Computed values

PBEsol on rescaled r2SCAN geometries predicts that an unsupported (100) film with a thickness of 1.15 nm, made of NZr in Fm-3m, #225 (5-layer slab) (remark: not checked against measurements) has an excess energy with respect to bulk at 0 K of 0.206 eV per atom and a (E − E_bulk)/A at 0 K (A the nominal surface area) of 1.59 J m-2. BEEF-vdW on rev-vdW-DF2 geometries predicts that an ordered monolayer of the phosphonic acid C18H39O3P (R-PO(OH)2 → RPO3H* + ½ H2, R = octadecyl) on bare Au(111) substrate (remark: this kind of calculation missed its lab check; without the herringbone reconstruction) has a most stable coverage by energy per molecule (among 3.43, 3.92 and 4.58) of 3.43 molecules/nm². ωB97X-D3(BJ) gives gaseous CrOBr2⁺ (doublet, cation of: dibromooxochromium) a harmonic frequency ω_1 (of 6 modes, lowest first) of 54 cm-1, a harmonic frequency ω_2 (of 6 modes, lowest first) of 122 cm-1, a harmonic frequency ω_3 (of 6 modes, lowest first) of 231 cm-1, a harmonic frequency ω_4 (of 6 modes, lowest first) of 301 cm-1, a harmonic frequency ω_5 (of 6 modes, lowest first) of 453 cm-1 and a harmonic frequency ω_6 (of 6 modes, lowest first) of 1190 cm-1. ωB97M-V/C-PCM//B3LYP-D4 with no outer waters predicts that the aqueous equilibrium [TaO(OH)3(H2O)2] + C7H5NO4 ⇌ [Ta(C7H3NO4)(OH)3(H2O)] + 2 H2O (ligand, in any protonation state: dipicolinate) (remark: not checked against measurements, and ωB97M-V/SMD's mean absolute error on binding constants is 8.1 log units) has a log K at 25 °C of 17.4. LAK on r2SCAN geometries predicts that an O atom (bonded to 2 In and 1 Ga; 2.78 Å from the defect) at an O vacancy holding two H (charge +2; as one H on metal and a hydroxyl; the missing O was bonded to 3 In; nearest metals In at 1.8 Å, In at 2.3 Å, In at 2.3 Å, In at 3.2 Å and In at 3.6 Å) in non-crystalline In–Ga–Zn oxide with [In]:[Ga]:[Zn] = 10:1:1 (remark: such values missed their lab check; a learned potential made the glass) has a ¹⁷O quadrupolar coupling constant C_Q of 5.35 MHz. r2SCAN meta-GGA predicts that Si at the Σ3 (112)[1-10] symmetric tilt grain boundary of bcc Mo (Γ = 1/0.73 atoms/nm²) (remark: only its sign was checked against measurements) has a Δ(2γ_int) per solute atom in the Rice-Wang model, solute at its most stable site on either fracture surface (negative = embrittling) of -1.25 eV and a segregation-induced change in ideal work of fracture per unit area, solute at its most stable site on either fracture surface of -0.27 J m-2. HSE06 hybrid DFT gives a native silicon interstitial in β-N4Si3 (total magnetic moment 1 μB for q = -3 and 0 μB for q = -4, metastable configuration at q = -4) (remark: an unsure charge correction) a transition level (4−/3−) above Ev of 5.54 eV and a transition level (4−/3−) below Ec of 0.23 eV. r2SCAN+rVV10 predicts that t-phase HfO2 (space group P42/nmc) with 6.25 cation% In and 6.25 cation% Nb (cell and ions relaxed to zero stress, single Hf28In2Nb2O64 SQS cell) (remark: not checked against measurements; the tetragonal cell is distorted, and is tetragonal only on average) has a short lattice constant of the pseudocubic cell of 5.058 Å, an intermediate-length cell edge in the pseudocubic setting of 5.065 Å and a largest pseudocubic lattice parameter of 5.199 Å. r2SCAN meta-GGA gives Rh_i in a-SiN:H ([H] = 20 at.%) (charge state +3, ground-state site in each structural model, averaged over models) (remark: this method missed its lab check; the glass is a bond-switching model; the guest binds to a flaw of the glass in some cells) a nearest-neighbour distance from Rh of 1.72 Å. r2SCAN+rVV10//rev-vdW-DF2 predicts that the reaction Ru(PhEt)(chd)* → Ru(chd)* + PhEt* on Ru(10-15) (PhEt: ethylbenzene, chd: 1,3-cyclohexadiene) (remark: the same calculation in rev-vdW-DF2 missed its lab check; the barrier may be too low, as DFT didn't follow the whole path) has an ETS − E(gas-phase reactant) of -6.05 eV. HSE06 hybrid DFT gives a carbon-on-oxygen substitution complexed with a carbon-on-silicon substitution in α-quartz O2Si (charge -1, spin 1/2, about C1 symmetry, nucleus: Si with 4 O at 1.65 to 1.75 Å and 1 C at 2.08 Å, 2.08 Å from the atom with the most spin) (remark: this charge is never the stable one) an atomic spin population (Voronoi partitioning) of -0.006 electrons, a spin-up minus spin-down s occupation in the atom's PAW sphere of -0.003 electrons and a l = 1 component of the spin population in the atom's PAW sphere of -0.006 electrons. HSE06 ΔSCF on r2SCAN+rVV10 geometries predicts that an F atom (bonded to 2 Hf of the surface) of reacted NF3 (split into NO (with O from the slab, with no bond to the surface) and 3 × F (on Hf)) on pristine (-111) facet of m-HfO2 (adsorbed at a surface density of 0.76 × 10¹⁴ per cm²) (remark: not checked against measurements; other products may be lower) has an EB(F 1s) − EB(F 1s, F bonded to N in NF3 gas) of -4.48 eV. r2SCAN+rVV10 gives NMe3 adsorbed on Si0.5Ge0.5(100)-(2×1), with one H on each dimer atom (molecularly adsorbed at 0.82 per nm²) (remark: one random arrangement of the alloy) a Bader net charge on the adsorbed molecule or its fragments of 0.00 e and an E_vac(after adsorption) − E_vac(before adsorption) of -0.24 eV. r2SCAN ΔSCF on r2SCAN+rVV10 geometries predicts that a Cl atom (bonded to Ge of the surface) of reacted ClF3 (split into Cl (on Ge) and 3 × F (on Ge)) on bare (100)-oriented germanium surface with asymmetric dimers in a primitive (2×2) pattern (adsorbed at a surface density of 0.78 × 10¹⁴ per cm²) (remark: other products may be lower) has a Cl 2p3/2 binding energy (referenced to the vacuum level of the adsorbate-free surface, calibrated to one measured line) of 203.06 eV. transition-state theory on r2SCAN+rVV10 predicts that the reaction triazole* → triazole at a full inhibitor layer of 1,2,4-triazole (bound by triazole + OH* → C2H2N3* + H2O; 2.7 per nm²) on a-Al2O3 with an OH site density of 7.2 sites/nm² (1.11 nm² of surface per supercell) (remark: this method missed its lab check on layers' densities and losses; one patch of a glass that a learned potential made; the saddle may be that of another motion; the slab has a lower form) has an Arrhenius activation energy Ea,f of the forward step, T = 250 °C of 0.82 eV, a forward Arrhenius parameter lg(A/s⁻¹) at 250 °C of 13.7, a 250 °C rate constant in the forward direction, as log10(k/s⁻¹) of 5.8 and a log10 of the reverse rate constant in s⁻¹ at 250 °C of 10.6. RPBE + transition-state theory with r2SCAN vibrations gives a vacant rhodium site in RhSi in Pnma, #62 (remark: the same calculation in r2SCAN missed its lab check on diffusion in compounds; a lower path may exist) a log10 of the defect diffusion coefficient along the b axis in cm²/s at 300 °C of -22.3.